DFT results

compound, space group, case, functional, remark, E_surf [J m⁻²]
B3 aluminium arsenide(110) slab, -, slab thickness = 4.1 Å, PET-MAD-S 1.6 (machine-learned potential), -, 0.67
AlGaAs₂(110) slab, P4/mmm, slab thickness = 10.7 Å, PET-OMat-S (machine-learned potential), -, 0.30
w-indium mononitride(10-10) slab, -, slab thickness = 6.1 Å, DFT (PBEsol), -, 1.27
NbNO(110) slab, I4₁md, slab thickness = 8.4 Å, DFT (PBE), -, 1.18
lithium calcium aluminium fluoride (LiCaAlF₆), P312, "(11-20) surface, slab thickness = 7.5 Å", PBE+D3, doubtful: it includes the strain energy of another functional's geometry, 0.91
BiF3, Pnma, "(010) surface, 3.6 Å film", DFT (PBEsol), -, 0.29
Ag2NiSn, P4/nmm, "(100) surface, 4.2 Å film", r2SCAN meta-GGA, -, 0.99
beta-nickel monohydride(001) slab, -, slab thickness = 5.6 Å, WC, doubtful: it includes the strain energy of another functional's geometry, 1.59
dibarium nitride (Ba₂N), R-3m, "(10-11) surface, slab thickness = 13.4 Å", r²SCAN+D3(BJ), doubtful: it includes the strain energy of another functional's geometry, 0.35
Hf2ZrCN2, I4mm, "(110) surface, 4.5 Å film", r2SCAN meta-GGA, -, 1.82
ZnPbNP, P3m1, "(11-20) surface, 5.7 Å film", DFT (PBEsol), -, 0.70
Al₅GaAs₆(10-10) slab, P31m, slab thickness = 12.1 Å, DFT (PBE), -, 0.64
GaAlP₂(11-20) slab, R3m, slab thickness = 7.7 Å, DFT (PBE), doubtful: it includes the strain energy of another functional's geometry, 0.85
β-manganese(IV) oxide(100) slab, P4₂/mnm, slab thickness = 4.5 Å, PW91, not the ground state, 0.98
PtNiSi2, Pmn21, "(010) surface, 5.4 Å film", DFT-LDA, doubtful: it includes the strain energy of another functional's geometry, 2.32
Ta2AsP, Imm2, "(010) surface, 3.4 Å film", PET-OMAD-S (machine-learned potential), -, 2.08
Ni2AuInBi, P3m1, "(11-20) surface, 6.5 Å film", DFT (PBEsol), -, 1.05
Nb₂As₃P(010) slab, Cm, slab thickness = 8.3 Å, DFT (PBEsol), -, 1.84
alpha-SnS, Pnma, "(010) surface, 4.0 Å film", SevenNet-0 (machine-learned potential), -, 0.17
Pb₂SnSe₃(100) slab, I4/mmm, slab thickness = 8.6 Å, DFT-LDA, doubtful: it includes the strain energy of another functional's geometry, 0.38
calcium magnesium silicide (CaMgSi), Pnma, "(010) surface, slab thickness = 8.8 Å", PET-OMat-S+D3(BJ) (machine-learned potential), -, 1.23
AgCuCl₂(11-20) slab, P3m1, slab thickness = 5.9 Å, SevenNet-0 (machine-learned potential), -, 0.03
IrGa₃(100) slab, P4₂/mnm, slab thickness = 9.7 Å, r2SCAN meta-GGA, doubtful: it includes the strain energy of another functional's geometry, 1.53
Ti₂Mo₂CN₃(100) slab, Imm2, slab thickness = 7.2 Å, r2SCAN meta-GGA, doubtful: it includes the strain energy of another functional's geometry, 2.76